Computed values

When the reaction MoH2Cp2* → MoH2(Cp)* + (Cp)* on Mo(111) is calculated with harmonic transition-state theory on r2SCAN+rVV10//rev-vdW-DF2 (remark: the same calculation in rev-vdW-DF2 missed its lab check on barriers; the barrier may be far too high, as the path may not begin at the reactant's lowest pose; it probably has a faster way to split; no saddle, as the path falls straight to the products), the log10 kb (s⁻¹ per site, unit coverages) at 300 °C is -2.9 and the log10 of the reaction probability per incident gas molecule at 300 °C is 0.0.